A Zn atom (neighbours O at 1.88, 1.95 and 1.97 Å; nearest metal Ga at 2.98 Å; 1.95 Å from the defect) at an O vacancy (charge +1; the missing O was bonded to 2 In and 1 Zn; nearest metals Zn at 1.9 Å, In at 2.2 Å, In at 2.5 Å, Zn at 2.8 Å and Zn at 3.1 Å) in amorphous InGaZnO4 quenched at 270 K/ps was studied in HSE06 on r2SCAN geometries (remark: a learned potential made the glass; this form is never the stable one in HSE06), where its s-orbital spin population in the atom's PAW sphere equals 0.028 electrons, its p-projected spin density integrated over the atomic PAW sphere equals 0.032 electrons and its l = 2 spin population in the atom's PAW augmentation sphere equals 0.006 electrons. A Zn atom (neighbours O at 1.88, 1.91 and 2.20 Å; nearest metal Ga at 2.74 Å; 4.56 Å from the defect) at an O vacancy holding one H (charge 0; as H on metal; the missing O was bonded to 3 Ga; nearest metals Ga at 1.9 Å, Ga at 1.9 Å, Ga at 2.5 Å, Ga at 3.3 Å and Ga at 3.3 Å) in a-InGaZnO (In:Ga:Zn = 1:3:2) was studied in HSE06 on r2SCAN geometries (remark: a learned potential made the glass; this form is never the stable one in HSE06), where its s-orbital spin population in the atom's PAW sphere equals 0.040 electrons, its p-projected spin density integrated over the atomic PAW sphere equals 0.045 electrons and its l = 2 spin population in the atom's PAW augmentation sphere equals 0.014 electrons. A Ga atom (neighbours O at 1.83, 1.84, 1.84 and 1.89 Å; nearest metal Zn at 2.98 Å; 2.34 Å from the defect) at interstitial H (charge 0; as H on metal; nearest metals Zn at 1.8 Å, Zn at 2.3 Å, Zn at 2.3 Å, Ga at 2.3 Å and Ga at 2.5 Å) in a-InGaZnO (In:Ga:Zn = 4:1:1) was studied in DFT-r2SCAN (remark: a learned potential made the glass; the structure isn't a minimum in HSE06; this form is never the stable one in HSE06), where its s-orbital spin population in the atom's PAW sphere equals -0.003 electrons, its p-projected spin density integrated over the atomic PAW sphere equals -0.004 electrons and its l = 2 spin population in the atom's PAW augmentation sphere equals 0.002 electrons. An O atom (neighbours Ga at 1.80 Å (which has 3 O), Zn at 1.97 Å (4 O), In at 2.12 Å (6 O); 2.76 Å from the defect) at an O vacancy holding one H (charge 0; as H on metal; the missing O was bonded to 2 In, 1 Ga and 1 Zn; nearest metals Zn at 2.1 Å, In at 2.2 Å, In at 2.2 Å, Ga at 2.2 Å and Zn at 3.4 Å) in a-InGaZnO (In:Ga:Zn = 2:1:3) was studied in HSE06 on r2SCAN geometries (remark: a learned potential made the glass; this form is never the stable one in HSE06), where its s-orbital spin population in the atom's PAW sphere equals 0.002 electrons and its p-projected spin density integrated over the atomic PAW sphere equals 0.041 electrons. A Ga atom (neighbours O at 1.87, 1.87, 1.88 and 1.93 Å; nearest metal Ga at 3.05 Å; 4.06 Å from the defect) at an O vacancy (charge +1; the missing O was bonded to 1 In and 2 Ga; nearest metals Ga at 1.7 Å, In at 2.0 Å, Ga at 2.4 Å, Zn at 2.7 Å and Ga at 3.6 Å) in amorphous In-Ga-Zn oxide (In:Ga:Zn = 1:2:1) was studied in LAK on r2SCAN geometries (remark: a learned potential made the glass; this form is never the stable one in HSE06), where its s-orbital spin population in the atom's PAW sphere equals 0.003 electrons, its p-projected spin density integrated over the atomic PAW sphere equals 0.003 electrons and its l = 2 spin population in the atom's PAW augmentation sphere equals 0.001 electrons. A Zn atom (neighbours O at 1.86, 1.90, 1.92 and 2.28 Å; nearest metal Zn at 2.89 Å; 2.9 Å from the defect) at interstitial H (charge 0; as H on metal; nearest metals Zn at 1.8 Å, Ga at 2.8 Å, Zn at 2.9 Å, Zn at 3.0 Å and Zn at 3.2 Å) in amorphous In-Ga-Zn oxide (In:Ga:Zn = 1:3:6) was studied in DFT-r2SCAN (remark: a learned potential made the glass; the structure isn't a minimum in HSE06; this form is never the stable one in HSE06), where its s-orbital spin population in the atom's PAW sphere equals -0.001 electrons, its p-projected spin density integrated over the atomic PAW sphere equals -0.001 electrons and its l = 2 spin population in the atom's PAW augmentation sphere equals 0.000 electrons. An O atom (neighbours In at 2.11 Å (which has 4 O), In at 2.18 Å (6 O), In at 2.24 Å (6 O), In at 2.49 Å (7 O); 3.71 Å from the defect) at an O vacancy (charge +1; the missing O was bonded to 4 In; nearest metals In at 2.2 Å, In at 2.3 Å, In at 2.4 Å and In at 2.7 Å) in amorphous In-Ga-Zn oxide (In:Ga:Zn = 10:1:1) was studied in LAK on r2SCAN geometries (remark: a learned potential made the glass; it may ionize in a larger cell; this form is never the stable one in HSE06), where its s-orbital spin population in the atom's PAW sphere equals 0.003 electrons and its p-projected spin density integrated over the atomic PAW sphere equals 0.036 electrons. A Ga atom (neighbours O at 1.82, 1.87 and 1.90 Å; nearest metal Ga at 2.99 Å; 2.2 Å from the defect) with the most spin in its sphere at interstitial H (charge 0; as a hydroxyl; nearest metals Ga at 2.2 Å, Ga at 2.6 Å, Ga at 2.7 Å, Ga at 2.7 Å and Ga at 2.7 Å) in Ga2O3 in the amorphous phase was studied in HSE06 on r2SCAN geometries (remark: a learned potential made the glass; this form is never the stable one in HSE06), where its s-orbital spin population in the atom's PAW sphere equals 0.171 electrons, its p-projected spin density integrated over the atomic PAW sphere equals 0.146 electrons and its l = 2 spin population in the atom's PAW augmentation sphere equals 0.005 electrons. An In atom (neighbours O at 2.09, 2.14, 2.14, 2.14 and 2.15 Å; nearest metal In at 3.13 Å; 5.09 Å from the defect) at an O vacancy (charge +1; the missing O was bonded to 3 In; nearest metals In at 1.9 Å, In at 2.0 Å, In at 2.1 Å, In at 3.5 Å and In at 3.8 Å) in non-crystalline In-Zn oxide of metal composition In:Zn = 5:1 was studied in DFT-r2SCAN (remark: a learned potential made the glass; it may ionize in a larger cell; this form is never the stable one in HSE06), where its s-orbital spin population in the atom's PAW sphere equals 0.005 electrons, its p-projected spin density integrated over the atomic PAW sphere equals 0.001 electrons and its l = 2 spin population in the atom's PAW augmentation sphere equals 0.000 electrons. Within LAK on r2SCAN geometries, an In atom (neighbours O at 2.04, 2.18, 2.20, 2.24, 2.31 and 2.31 Å; nearest metal Zn at 3.18 Å; 5.31 Å from the defect) at an O vacancy (charge +1; the missing O was bonded to 1 In, 1 Ga and 1 Zn; nearest metals Ga at 1.9 Å, Zn at 2.3 Å, In at 2.6 Å, Zn at 3.0 Å and In at 3.5 Å) in a-InGaZnO (In:Ga:Zn = 4:2:3) (remark: a learned potential made the glass; it may ionize in a larger cell; this form is never the stable one in HSE06) is found to have a s-orbital spin population in the atom's PAW sphere of 0.002 electrons, a p-projected spin density integrated over the atomic PAW sphere of 0.002 electrons and a l = 2 spin population in the atom's PAW augmentation sphere of 0.001 electrons. Within LAK on r2SCAN geometries, an O atom (neighbours Ga at 1.82 Å (which has 3 O), Ga at 1.83 Å (4 O), Zn at 1.96 Å (4 O); 3.1 Å from the defect) at an O vacancy (charge +1; the missing O was bonded to 2 Ga and 1 Zn; nearest metals Ga at 1.9 Å, Ga at 1.9 Å, Ga at 3.5 Å, Ga at 3.6 Å and Zn at 3.6 Å) in amorphous Ga-Zn oxide (Ga:Zn = 1:1) (remark: a learned potential made the glass; the structure isn't a minimum in HSE06; this form is never the stable one in HSE06) is found to have a s-orbital spin population in the atom's PAW sphere of 0.004 electrons and a p-projected spin density integrated over the atomic PAW sphere of 0.055 electrons. Within DFT-r2SCAN, an O atom (neighbours Ga at 1.89 Å (which has 3 O), In at 2.15 Å (5 O), In at 2.15 Å (5 O), Ga at 2.25 Å (5 O); 2.53 Å from the defect) at an O vacancy (charge +1; the missing O was bonded to 1 In and 2 Ga; nearest metals Ga at 1.7 Å, In at 2.2 Å, Ga at 2.7 Å, In at 3.4 Å and Ga at 3.4 Å) in amorphous In-Ga-Zn oxide (In:Ga:Zn = 1:4:1) (remark: a learned potential made the glass; this form is never the stable one in HSE06) is found to have a s-orbital spin population in the atom's PAW sphere of 0.010 electrons and a p-projected spin density integrated over the atomic PAW sphere of 0.060 electrons. An In atom (neighbours O at 2.12, 2.19, 2.21, 2.26 and 2.26 Å; nearest metal In at 3.11 Å; 2.02 Å from the defect) with the most spin in its sphere at an O vacancy (charge +1; the missing O was bonded to 4 In; nearest metals In at 2.0 Å, In at 2.0 Å, In at 2.3 Å, In at 3.6 Å and In at 3.7 Å) in a-InGaZnO (In:Ga:Zn = 5:1:3) was studied in DFT-r2SCAN (remark: a learned potential made the glass; it may ionize in a larger cell; this form is never the stable one in HSE06), where its s-orbital spin population in the atom's PAW sphere equals 0.049 electrons, its p-projected spin density integrated over the atomic PAW sphere equals 0.038 electrons and its l = 2 spin population in the atom's PAW augmentation sphere equals 0.007 electrons. A Zn atom (neighbours O at 1.97, 1.99, 2.00 and 2.25 Å; H at 1.75 Å; nearest metal Zn at 2.89 Å; 1.75 Å from the defect) at interstitial H (charge 0; as H on metal; nearest metals Zn at 1.7 Å, Zn at 1.9 Å, In at 2.7 Å, Ga at 3.1 Å and In at 3.3 Å) in a-InGaZnO (In:Ga:Zn = 3:1:2) was studied in HSE06 on r2SCAN geometries (remark: a learned potential made the glass; the structure isn't a minimum in HSE06; this form is never the stable one in HSE06), where its s-orbital spin population in the atom's PAW sphere equals -0.004 electrons, its p-projected spin density integrated over the atomic PAW sphere equals 0.010 electrons and its l = 2 spin population in the atom's PAW augmentation sphere equals 0.047 electrons. Within HSE06 on r2SCAN geometries, an O atom (neighbours Zn at 1.90 Å (which has 4 O), In at 2.05 Å (5 O), In at 2.14 Å (6 O); 2.43 Å from the defect) at an O vacancy holding two H (charge +1; as two H on metals; the missing O was bonded to 2 In and 1 Ga; nearest metals Ga at 1.7 Å, In at 2.1 Å, Zn at 3.1 Å, In at 3.3 Å and Zn at 3.3 Å) in a-InGaZnO (In:Ga:Zn = 5:1:6) (remark: a learned potential made the glass; the structure isn't a minimum in HSE06; this form is never the stable one in HSE06) is found to have a s-orbital spin population in the atom's PAW sphere of 0.005 electrons and a p-projected spin density integrated over the atomic PAW sphere of 0.126 electrons. Within DFT-r2SCAN, a Zn atom (neighbours O at 1.94, 1.99, 2.01 and 2.09 Å; H at 2.18 Å; nearest metal Zn at 2.69 Å; 2.18 Å from the defect) at interstitial H (charge 0; as H on metal; nearest metals Zn at 1.9 Å, Zn at 2.2 Å, Zn at 2.7 Å, Zn at 2.7 Å and Zn at 2.9 Å) in amorphous In-Zn oxide (In:Zn = 1:3) (remark: a learned potential made the glass; this form is never the stable one in HSE06) is found to have a s-orbital spin population in the atom's PAW sphere of -0.006 electrons, a p-projected spin density integrated over the atomic PAW sphere of -0.005 electrons and a l = 2 spin population in the atom's PAW augmentation sphere of 0.013 electrons.